Calculated properties

Ba2SrO(O2)2 (I4/mmm), (001) surface; DFT (r2SCAN); ΔE_ads of H₂O -0.42 eV
(101̄4)-oriented rhombohedral CoMnO₂ surface (R3̄m); r²SCAN+U; ΔE_ads of H₂O -0.62 eV
(001)-oriented monoclinic BiO₁₆Sc₃Ti₅ surface (C2/m); DFT (r2SCAN); ΔE_ads of H₂O -0.63 eV
(001)-oriented monoclinic tungsten trioxide surface (P2₁/c); DFT (r2SCAN); ΔE_ads of H₂O -0.93 eV
(001)-oriented monoclinic GeO₁₃Sc₂Ti₄ surface (Cm); DFT (r2SCAN); ΔE_ads of H₂O -1.32 eV
ScGaO3 (C2/m), (100) surface; DFT (r2SCAN); ΔE_ads of H₂O -0.71 eV